Calculated properties

a free-standing (001) film of 6 cation layers cut from antipolar orthorhombic (Pbca) ZrO2, indexed on a 10.1 × 5.3 × 5.1 Å cell, bare, doped with 1 La for Zr and 1 interstitial H per 53 Å² cell, dopants in the middle layers by LDA on r²SCAN+rVV10 geometries (remark: not checked against measurements; includes a rearrangement of a face) → solution energy relative to hexagonal La2O3, H2O and monoclinic ZrO2 -0.008 eV per La, absolute value of the change in the vacuum potential jump on dopant incorporation 0.44 eV